{"formula": "the gas-phase dissociative electron attachment e⁻ + TeOF3 → TeOF2 + F⁻", "xc": "PBE0-D3(BJ)//ωB97X-D3(BJ)", "remark": "not checked against measurements", "minimum energy thermochemically required for the reaction at 0 K [eV]": -1.31}
{"formula": "a shorted capacitor of wurtzite Al0.67Sc0.33N (0001) between W-ended WN(0001) electrodes", "case": "8 cation planes thick, ordered alloy with zigzag chains of the rarer cation, NiAs-type WN strained to fit the film, abrupt single-domain model", "xc": "TASK on r²SCAN+rVV10 geometries", "remark": "not checked against measurements", "electric field across the film thickness (negative when opposing the polarisation) [MV/cm]": 5.9}
{"formula": "decomposition step of surface-bound cyclic CCCH2CH2CCHCHCH2 to cyclic CCCH2CHCCHCHCH2 plus adsorbed H on Rh(211)", "xc": "optB88-vdW//rev-vdW-DF2", "remark": "the same calculation in rev-vdW-DF2 missed its lab check", "forward activation barrier from the adsorbed reactant [eV]": 0.69}
{"formula": "ZnO (P63mc) with Hf on 1.39% of the Zn sites (5.9×10²⁰ cm⁻³)", "case": "periodic array of neutral dopants, at the undoped r2SCAN lattice, no spin-orbit coupling", "xc": "LAK on r²SCAN geometries", "remark": "not checked against measurements", "EV(doped) − EV(undoped) with the host cores aligned [eV]": -0.010, "VBM spectral weight [%]": 92, "hafnium character of the valence band edge [%]": 0.0, "EC(doped) − EC(undoped) with the host cores aligned [eV]": -0.030, "remaining spectral weight at the bottom of the conduction band [%]": 99, "Hf contribution to the conduction band minimum [%]": 0.9}
{"formula": "CaRh2Si2", "sg": "I4/mmm", "case": "r2SCAN-relaxed structure", "xc": "r²SCAN with spin–orbit coupling", "Fermi velocity averaged over the Fermi surface [×10⁵ m/s]": 7.09}
{"formula": "β-phase Si3N4(0001) covered by 6.0 OH and 6.0 NH per nm²", "case": "bis(2,4-dimethylpentadienyl)ruthenium adsorbed, supercell area of 1.50 nm²", "xc": "optB88-vdW//r²SCAN+rVV10", "remark": "not checked against measurements; the slab has a lower form", "molecular adsorption energy, E(surface + molecule) − E(surface) − E(molecule) [eV]": -1.03}
{"formula": "amorphous SiO2 with 4.1 OH per nm²", "case": "band of the bend of OH bonded to Si (the highest in wavenumber of 4 such; one mode per cell), 1.5 nm² cell", "xc": "HSE06-D3(BJ)", "remark": "such values missed their lab check in r2SCAN+rVV10; one small patch, and a learned potential made the glass", "harmonic vibrational wavenumber ν̃ [1/cm]": 1153}
{"formula": "a-HfO2 with a surface OH coverage of 6.7 per nm²", "case": "reaction O-H* + HfCp2Me2 → O-Hf(C5H5)2Me* + CH4 (HfCp2Me2 = bis(cyclopentadienyl)dimethylhafnium) at a full inhibitor layer of butanethiol (bound by BuSH + OH* → C4H9S* + H2O; 3.3 per nm²), A = 1.19 nm², P = 10 Pa", "xc": "transition-state theory on ωB97M-V//r²SCAN+rVV10", "remark": "not checked against measurements; a spectator ligand has slipped on or left its metal; a surface atom is drawn up, over an unknown barrier; an unconfirmed saddle; one patch of a glass that a learned potential made; with estimated vibrations", "log k (base 10, k in s⁻¹) for the surface reaction from the adsorbed state at 250 °C": -14.2}
{"formula": "an isolated pair of neutral Ni and Sn atoms", "case": "lowest electronic state found, relative to the separate atoms", "xc": "scalar-relativistic ωB97M-V", "remark": "not checked against measurements", "interaction energy ΔE_int at 1.3 Å [eV]": 38.77, "interaction energy ΔE_int at 1.4 Å [eV]": 24.35, "interaction energy ΔE_int at 1.5 Å [eV]": 14.90, "interaction energy ΔE_int at 1.6 Å [eV]": 8.588, "interaction energy ΔE_int at 1.8 Å [eV]": 1.972, "interaction energy ΔE_int at 2 Å [eV]": -0.563}
{"formula": "amorphous InGaZnO4", "case": "O atom (bonded to 2 In and 2 Zn; 3.43 Å from the defect) at interstitial H (charge -1; as H on metal; nearest metals Ga at 1.6 Å, Zn at 1.8 Å, Ga at 2.9 Å, In at 3.0 Å and Ga at 3.2 Å)", "xc": "LAK on r²SCAN geometries", "remark": "such values missed their lab check; a learned potential made the glass; usually not the lowest form at this charge", "¹⁷O quadrupole coupling constant (C_Q) [MHz]": -3.24}
{"formula": "amorphous In-Ga oxide (In:Ga = 3:1)", "case": "O atom (bonded to 3 In; to 4 In without the defect; 3.57 Å from the defect) at interstitial H (charge -1; as a hydroxyl; nearest metals In at 2.4 Å, In at 2.5 Å, In at 2.6 Å, Ga at 2.9 Å and In at 2.9 Å)", "xc": "HSE06 on r²SCAN geometries", "remark": "such values missed their lab check; a learned potential made the glass; it may ionize in a larger cell; metals trap two of the electrons, and in HSE06 such forms are almost never as stable as charge +1", "¹⁷O quadrupole coupling constant (C_Q) [MHz]": 5.52}
{"formula": "monoclinic ZrO2", "case": "complex of a carbon-for-oxygen substitution and a vacancy on the oxygen sublattice, charge +1, spin 1/2, on the O site with 4 Zr at a mean 2.21 Å and the O site with 3 Zr at a mean 2.09 Å, about C1 symmetry, nucleus: O with 3 Zr at 2.03 to 2.19 Å, 3.05 Å from the atom with the most spin", "xc": "HSE06 hybrid DFT", "remark": "this charge is never the stable one", "¹⁷O principal hyperfine coupling constant (smallest in magnitude) [MHz]": -0.75, "¹⁷O HFC principal value Aii (second largest in magnitude) [MHz]": -0.87, "principal component of A(¹⁷O) with the largest absolute value [MHz]": -12.2, "core-polarization contribution to the ¹⁷O isotropic hyperfine coupling constant [MHz]": 3.09}
{"formula": "amorphous mixed oxide of indium, gallium and zinc in the atomic proportions 1:3:6", "case": "mean spectrum of 8 random O atoms, undefected host, quenched structure no. 4, broadening width 1 eV, energies corrected to reproduce the experimental peak in ZnO", "xc": "LAK with a full core hole on r²SCAN geometries", "remark": "such values missed their lab check; a learned potential made the glass", "O K-edge absorption threshold (taken at a cross-section of 0.25 Mb) [eV]": 532.08, "centre of gravity of the oxygen K-edge X-ray absorption spectrum over 528–548 eV [eV]": 538.53, "energy of the sole O K-edge XANES peak [eV]": 535.4}
{"formula": "Hf2Si2O5N2 glass", "case": "reaction Si-O + H2O → Si-OH + H-O of one molecule with one Si-O bond, minimum encountered when sampling such bonds", "xc": "PBE0-D3(BJ) on r²SCAN+rVV10 geometries", "remark": "barely checked against measurements; a learned potential made the glass; probably about 0.2 eV too low, to judge by coupled cluster on molecules; the search is unsure in glasses with a metal; the attacked bond doesn't fully break", "ΔE‡ (relative to the separated gas molecule and glass) [eV]": -0.04}
{"formula": "gas-phase silylation reaction Ti(N(CH3)2)4 + SiH4 → Ti(N(CH3)2)3(SiH3) + HN(CH3)2", "xc": "ωB97M-V//ωB97X-D3(BJ)", "remark": "not checked against measurements", "H(TS) − H(separated reactants) at 298 K on the singlet (S = 0) surface [kJ/mol]": 122.9}
{"formula": "gaseous BH2(NHMe)", "case": "name: (methylamino)borane", "xc": "ωB97M-V without VV10//ωB97X-D3(BJ)", "dipole moment μ [D]": 2.02}
{"formula": "a 5-layer stack of MoS2 in AbA CaC BcB CaC AcA stacking", "case": "sites lettered from the bottom, anions in capitals", "xc": "HSE06 on r²SCAN+rVV10 geometries", "remark": "not checked against measurements", "vacuum-aligned VBM at Γ (upper-side vacuum) [eV]": -5.768, "layer-projected weight of the valence band maximum (VBM) on layer 1 from the bottom [%]": 9, "layer-projected weight of the valence band maximum (VBM) on layer 2 from the bottom [%]": 31, "layer-projected weight of the valence band maximum (VBM) on layer 3 from the bottom [%]": 33, "layer-projected weight of the valence band maximum (VBM) on layer 4 from the bottom [%]": 22, "layer-projected weight of the valence band maximum (VBM) on layer 5 from the bottom [%]": 4}
{"formula": "intermediate of the gas-phase ligand exchange Rh(acac)3 + BH3 → RhH(acac)2 + BH2OC(CH3)(CHC(CH3)(O))", "case": "singlet, with both the old and the new bonds; acac: acetylacetonate", "xc": "ωB97X-D3(BJ)", "Rh–O distance (bond broken in the reaction) [Å]": 2.02, "MBO(Rh–O) for the bond broken during the reaction": 0.46, "B–H distance (bond broken in the reaction) [Å]": 1.33, "MBO(B–H) for the bond broken during the reaction": 0.50, "Rh–H distance (bond formed in the reaction) [Å]": 1.62, "Rh-H MBO (bond formed on reaction)": 0.49}
{"formula": "Pt", "sg": "Fm-3m", "case": "atomic hydrogen adsorbed on the (111) surface, H adsorbed in the fcc site at the terrace center, coordinated to 3 terrace Pt atoms, on unreconstructed stepped (557) with 13.6 Å terraces and close-packed, square-microfacet A steps, one H every 8.3 Å along the step direction", "xc": "DFT (PBEsol)", "remark": "not checked against measurements", "E − E(most stable terrace site) [eV]": 0.00}
{"formula": "yttrium-doped Al0.67Sc0.33N, rocksalt phase, doping level 8.33% of cation sites", "case": "stress-free, Al28Sc16Y4N48 SQS supercell, one configuration", "xc": "r²SCAN+rVV10", "mean net Bader charge of Al [e]": 2.51, "mean net Bader charge of Sc [e]": 1.89, "mean net Bader charge of Y [e]": 1.96, "mean net Bader charge of N [e]": -2.26}
{"formula": "pair of neutral As and Se atoms in vacuum", "case": "state: lowest found, energy reference: free atoms", "xc": "scalar-relativistic LDA", "remark": "not checked against measurements", "interaction energy ΔE_int at 0.6 Å [eV]": 1006.9, "interaction energy ΔE_int at 0.7 Å [eV]": 562.5, "interaction energy ΔE_int at 0.8 Å [eV]": 321.7, "interaction energy ΔE_int at 0.9 Å [eV]": 193.8, "interaction energy ΔE_int at 1 Å [eV]": 121.4, "interaction energy ΔE_int at 1.1 Å [eV]": 77.33}
{"formula": "In_2 on monolayer h-BN", "case": "lowest-lying isomer found, unreacted with the support", "xc": "DFT (PBEsol)", "remark": "the same calculation in r2SCAN+rVV10 missed its lab check", "−E_form per atom of the adsorbed cluster, relative to isolated adatoms (positive = stable) [eV]": 0.70, "ΔE for detaching one adatom to infinite separation on the surface [eV]": 1.39, "binding energy per atom relative to free atoms (positive = bound) [eV]": 0.91}
{"formula": "gas-phase reaction Al(CH3CH(CH2)CH3)2F → Al(CH3CH(CH2)CH3)2 + F", "xc": "PBE0-D3(BJ)", "remark": "not checked against measurements", "ΔHr(T = 298 K) [kJ/mol]": 642.6, "reaction entropy change, ΔSr, at 298 K and 1 bar [J/(mol K)]": 143}
{"formula": "amorphous mixed oxide of indium, gallium and zinc in the atomic proportions 1:1:4", "case": "O atom (neighbours Ga at 1.94 Å (which has 3 O), Zn at 1.98 Å (4 O), Ga at 2.08 Å (5 O), In at 2.22 Å (5 O); 2.76 Å from the defect) at an O vacancy (charge +1; the missing O was bonded to 1 Ga and 3 Zn; nearest metals Ga at 1.7 Å, Zn at 1.7 Å, Zn at 2.2 Å, Zn at 2.6 Å and Zn at 2.9 Å)", "xc": "LAK on r²SCAN geometries", "remark": "a learned potential made the glass; this form is never the stable one in HSE06", "integrated s spin density within the atom's PAW sphere [electrons]": 0.003, "p component of the local spin magnetization in the PAW sphere [electrons]": 0.048}
{"formula": "the gas-phase dissociation Pt(OAc)⁺ → Pt + OAc⁺ (rearranged)", "xc": "ωB97M-V//ωB97X-D3(BJ)", "remark": "not checked against measurements; a ground state's spin is unsure", "D(0 K) [eV]": 2.61}
{"formula": "H_i defect in amorphous In-Ga-Zn oxide, cation ratio In:Ga:Zn = 5:1:6", "case": "162-atom supercell, sample 5", "xc": "r²SCAN + transition-state theory", "remark": "a learned potential made the glass; not checked against measurements", "kinetic isotope effect for diffusion, DH/DD, at 100 °C": 2.5, "kinetic isotope effect for diffusion, DH/DD, at 200 °C": 2.1, "kinetic isotope effect for diffusion, DH/DD, at 300 °C": 1.9, "kinetic isotope effect for diffusion, DH/DD, at 400 °C": 1.7}
{"formula": "Si dangling bond backed by two O and one Si near the SiO2/Si(110) interface", "case": "1.4 Å into the amorphous SiO2 from interface 1, total charge 0, reaction: Si• + H2O → Si-OH + H", "xc": "r²SCAN + transition-state theory with a kT/h prefactor", "remark": "one path at one site in one model; the released atom ends up bonded, not free; an end point may not be fully relaxed; more than one step, with one saddle converged; not checked against measurements", "log10 of the ZPE-corrected reverse rate constant in s⁻¹ at 125 °C": -0.1, "log10 of the ZPE-corrected reverse rate constant in s⁻¹ at 400 °C": 5.5}
{"formula": "otherwise H-covered 4H-SiC(000-1)", "case": "reaction H(g) + SiH3* → SiH2* + H2(g) (abstraction by a radical) at a surface C atom, a neighbouring C bears H, 0.98 nm² cell", "xc": "r²SCAN+rVV10", "ZPE correction to E_ads (before reaction) [eV]": 0.03, "ΔZPVE from isolated reactants to isolated products [eV]": 0.01}
{"formula": "single Li atom on suspended single-layer 1T-ZrS2 with one V_S in the top face", "case": "adsorbed from above, 47-atom sheet supercell", "xc": "r²SCAN+rVV10", "remark": "the spin state depends on the k-mesh", "energy of the highest occupied state referenced to the atom-side vacuum level [eV]": -4.80, "LUMO energy relative to the vacuum level on the atom's side [eV]": -4.71}
{"formula": "Ga-Zn-O in the amorphous phase (Ga:Zn at. ratio 1:2)", "case": "Zn atom (bonded to 4 O; 3.26 Å from the defect) at interstitial H (charge -1; as a hydroxyl; nearest metals Zn at 2.5 Å, Zn at 2.7 Å, Zn at 2.8 Å, Ga at 2.9 Å and Ga at 3.0 Å)", "xc": "r2SCAN meta-GGA", "remark": "not checked against measurements; a learned potential made the glass; it may ionize in a larger cell; metals trap two of the electrons, and in HSE06 such forms are almost never as stable as charge +1; without the cell's charged background, about 0.2 eV higher per unit of positive charge; with the core hole its sign may differ", "initial-state Zn 1s binding energy relative to the average for zinc in the defect-free film [eV]": 0.22, "initial-state Zn 1s core-level binding energy shift relative to the same atom in the defect-free structure [eV]": 0.02}
{"formula": "rock-salt MgO", "case": "arsenic at an interstitial site, q = +3, n_def = 1 × 10²⁰ cm⁻³, no scattering by free carriers", "xc": "HSE06 (partly with r²SCAN force constants) + T-matrix and Boltzmann transport", "remark": "the same calculation in r2SCAN missed its lab check on dopants that give free carriers; the defect's scattering is probably a little low", "lattice thermal conductivity at 300 K with defect scattering from force-constant changes only (defect mass neglected) [W/m·K]": 31.0}
{"formula": "polar orthorhombic (Pca21) Hf0.5Zr0.5O2 with Sc on 6.25% of the cation sites and compensating vacancies on 1.56% of the O sites", "case": "film constrained in plane to the (111) net of the polar phase, biaxially strained by -3%, own lowest-energy orientation, alloy modeled by one Hf15Zr15Sc2O63 SQS", "xc": "HSE06 on r²SCAN+rVV10 geometries", "remark": "not checked against measurements", "energy of the highest filled state with respect to the polar Pca2_1 film's, with the anions as the alignment reference [eV]": 0.00, "CBM position referenced to the CBM of the polar Pca21 film, using anion alignment [eV]": 0.01}